Computed values

Task: estimate the r²SCAN on HSE06 geometries result for a substitutional Mn impurity at the Si site (Mn_{Si}) in zinc-blende CSi (3C polytype, charge +1, spin 1, about Td symmetry, nucleus: C with 4 Si at 1.88 to 1.89 Å, 3.62 Å from the atom with the most spin, mean of 12 alike) (remark: may be spin-contaminated; in a test radical the isotropic part was over 25% off the all-electron value).
Answer: isotropic ¹³C hyperfine coupling a 0.35 MHz and axial ¹³C hyperfine coupling b (A∥ = a + 2b) 0.53 MHz

Q: What does r²SCAN on HSE06 geometries give for a Sn–Mg defect pair (Sn_{C}–Mg_{C}) in diamond (C) (charge -1, spin 1/2, about C1 symmetry, nucleus: C with 3 C at 1.43 to 1.55 Å and 1 Mg at 1.82 Å, with the most spin) (remark: in a test radical the isotropic part was over 25% off the all-electron value)?
A: The isotropic ¹³C hyperfine coupling a is 176 MHz and the axial ¹³C hyperfine coupling b (A∥ = a + 2b) is 48.6 MHz.

Q: What does PBEsol on HSE06 geometries give for a F–C defect pair (F_{O}–C_{O}) in ordered Hf0.5Zr0.5O2 (Pc) (polar orthorhombic phase, Hf and Zr in alternate (001) planes, charge -2, spin 1/2, on the O site with 1 Hf and 2 Zr at a mean 2.11 Å and the O site with 2 Hf and 2 Zr at a mean 2.19 Å, about C1 symmetry, nucleus: C with 2 Zr at 2.09 to 2.15 Å and 2 Hf at 2.12 to 2.14 Å, part of the defect, 4.67 Å from the atom with the most spin)?
A: The isotropic ¹³C hyperfine coupling a is -0.10 MHz, the axial ¹³C hyperfine coupling b (A∥ = a + 2b) is 0.11 MHz and the net spin on the atom (in its Voronoi cell) is 0.000 electrons.